Q: What does DFT (r2SCAN) give for BaNiGe (C2/m)?
A: The states at the Fermi level per eV per atom of its element (Ba 5d) is 0.43, the states at the Fermi level per eV per atom of its element (Ni 3d) is 0.61, the states at the Fermi level per eV per atom of its element (Ge 4s) is 0.025 and the states at the Fermi level per eV per atom of its element (Ge 4p) is 0.55.